Simulation summary

* Dy2O3 in Ia-3, No. 206, Ni interstitial defect: DFT-r2SCAN Bader charge of the Ni atom (defect charge +4) 1.36 e, Bader charge of the Ni atom (defect charge +3) 1.21 e, Bader charge of the Ni atom (defect charge +2) 1.06 e, Bader charge of the Ni atom (defect charge +1) 0.57 e, Bader charge of the Ni atom (defect charge 0) 0.07 e
* an adatom of Ni on free-standing monolayer SnSe (puckered): DFT-HSE06 (remark: the same atoms are lower as another defect; such sites, shapes and spins missed their lab check) Bader charge of the Ni atom (charge -2) -0.12 e
* ordered Ga0.5Al0.5Sb in P-4m2, No. 115, Ni at the Al position, alloy with an ordered atomic arrangement: r²SCAN+rVV10 Bader charge of the Ni atom (defect charge 0) 0.04 e, Bader charge of the Ni atom (defect charge -1) 0.02 e, Bader charge of the Ni atom (defect charge -2) -0.11 e
* Pb2ZrTiO6 in R3m, Ni on Ti's site: DFT-r2SCAN Bader charge of the Ni atom (defect charge +2) 1.59 e, Bader charge of the Ni atom (defect charge 0) 1.59 e, Bader charge of the Ni atom (defect charge -1) 1.48 e, Bader charge of the Ni atom (defect charge -2) 1.31 e, Bader charge of the Ni atom (defect charge -4) 0.46 e